DFT results

Ba2UO2(PO4)2 (C2/m) / DFT-r2SCAN / density: 5.19 g/cm³ / energy above competing phases: 6 meV/atom / cohesive energy: 6.08 eV/atom
Hf2Cu2Ga3 (#63) / DFT-r2SCAN / density: 10.31 g/cm³ / energy above competing phases: 21 meV/atom / cohesive energy: 4.56 eV/atom / states at Fermi level: 0.22 per eV per atom
Fe3GaSi2 (#164) / DFT-r2SCAN / density: 7.66 g/cm³ / energy above competing phases: 105 meV/atom / cohesive energy: 4.48 eV/atom / states at Fermi level: 0.37 per eV per atom
Pt2Ga (#51) / DFT-r2SCAN / density: 17.05 g/cm³ / energy above competing phases: -10 meV/atom / cohesive energy: 5.29 eV/atom / states at Fermi level: 0.15 per eV per atom
LiSCN (#62) / DFT-r2SCAN / density: 1.79 g/cm³ / energy above competing phases: 122 meV/atom / cohesive energy: 4.68 eV/atom
AgBiTe2 (#166) / DFT-r2SCAN / density: 8.01 g/cm³ / energy above competing phases: 26 meV/atom / cohesive energy: 2.61 eV/atom [experimental value: AgBiTe2 (phase not stated): density 8.14 g/cm³ (X-ray density)]
BiGeTe3 (#162) / r²SCAN+D4 / density: 6.40 g/cm³ / energy above competing phases: -33 meV/atom
Sc3CdO (Pm-3m) / r²SCAN+rVV10 / density: 5.09 g/cm³ / energy above competing phases: -72 meV/atom / cohesive energy: 4.92 eV/atom / states at Fermi level: 0.45 per eV per atom
Ba2Zn(PO4)2 (#12) / DFT-r2SCAN / density: 4.18 g/cm³ / energy above competing phases: 36 meV/atom / cohesive energy: 5.47 eV/atom
LiNbO3-type ZnSnO3 (#161) / r²SCAN+rVV10 / density: 6.90 g/cm³ / energy above competing phases: 22 meV/atom / cohesive energy: 4.52 eV/atom
AgCd2InSe4 (#121) / DFT-r2SCAN / density: 5.57 g/cm³ / energy above competing phases: 1 meV/atom / cohesive energy: 2.84 eV/atom
ordered Hf0.5Zr1.5N (#164) / DFT-r2SCAN / density: 8.24 g/cm³ / energy above competing phases: 30 meV/atom / cohesive energy: 6.86 eV/atom / states at Fermi level: 0.68 per eV per atom
UIr2Ge2 (#129) / DFT-r2SCAN / density: 14.21 g/cm³ / energy above competing phases: -15 meV/atom / cohesive energy: 6.14 eV/atom / states at Fermi level: 0.65 per eV per atom
CoP3 skutterudite / DFT-r2SCAN / density: 4.44 g/cm³ / energy above competing phases: -122 meV/atom / cohesive energy: 4.23 eV/atom / states at Fermi level: 0.01 per eV per atom [experimental value: density 4.41 g/cm³ (skutterudite, 298 K, X-ray density)]
LaCrO4 (#14) / r²SCAN+rVV10 / density: 5.21 g/cm³ / energy above competing phases: -2 meV/atom / cohesive energy: 6.11 eV/atom
SrLaGa3 (Cmcm) / r²SCAN+rVV10 / density: 5.50 g/cm³ / energy above competing phases: 13 meV/atom / cohesive energy: 3.74 eV/atom / states at Fermi level: 0.52 per eV per atom
UTc2Ni (#123) / DFT-r2SCAN / density: 13.57 g/cm³ / energy above competing phases: 5 meV/atom / cohesive energy: 5.83 eV/atom / states at Fermi level: 0.87 per eV per atom
YPt2Ge (#62) / DFT-r2SCAN / density: 12.56 g/cm³ / energy above competing phases: -18 meV/atom / cohesive energy: 5.93 eV/atom / states at Fermi level: 0.32 per eV per atom
ZrMn6Si6 (#191) / DFT-r2SCAN / density: 5.80 g/cm³ / energy above competing phases: 3 meV/atom / cohesive energy: 4.52 eV/atom / states at Fermi level: 0.23 per eV per atom
ScIn3S6 (#141) / r²SCAN+rVV10 / density: 4.13 g/cm³ / energy above competing phases: 26 meV/atom / cohesive energy: 4.17 eV/atom
UCoGe (#62) / DFT-r2SCAN / density: 11.60 g/cm³ / energy above competing phases: -49 meV/atom / cohesive energy: 5.09 eV/atom / states at Fermi level: 0.48 per eV per atom
ordered Ta0.5Nb0.5S2 (#6) / r²SCAN+D4 / density: 5.58 g/cm³ / energy above competing phases: -5 meV/atom
La4ThN5 (#87), no spin / DFT-r2SCAN / density: 7.77 g/cm³ / cohesive energy: 6.18 eV/atom / states at Fermi level: 0.197 per eV per atom
HgNb15N16 (#42) / DFT-r2SCAN / density: 8.69 g/cm³ / energy above competing phases: 179 meV/atom / cohesive energy: 6.52 eV/atom / states at Fermi level: 0.33 per eV per atom
PbMn15O4F24 (Cm) / r²SCAN+U / density: 4.72 g/cm³ / energy above competing phases: 20 meV/atom
Sr2LaGa11O20 (#8) / r²SCAN+rVV10 / density: 5.46 g/cm³ / energy above competing phases: 15 meV/atom / cohesive energy: 5.31 eV/atom
Ba2Pd2Ge (#43) / DFT-r2SCAN / density: 7.07 g/cm³ / energy above competing phases: 20 meV/atom / cohesive energy: 3.94 eV/atom / states at Fermi level: 0.08 per eV per atom
Ba7In3O2 (#139) / DFT-r2SCAN / density: 5.11 g/cm³ / energy above competing phases: 59 meV/atom / cohesive energy: 3.47 eV/atom / states at Fermi level: 0.50 per eV per atom
pyrochlore Ce2Nd2O7 / DFT-r2SCAN / density: 6.65 g/cm³ / energy above competing phases: 55 meV/atom
CaBi2Te4 (#166) / r²SCAN+rVV10 / density: 6.67 g/cm³ / energy above competing phases: 23 meV/atom / cohesive energy: 3.19 eV/atom
Ga11AlSi36C36N12 (#8) / DFT-r2SCAN / density: 3.96 g/cm³ / energy above competing phases: 49 meV/atom / cohesive energy: 5.98 eV/atom
Si24PoSe47 (#1) / rev-vdW-DF2 / density: 3.78 g/cm³ / energy above competing phases: 24 meV/atom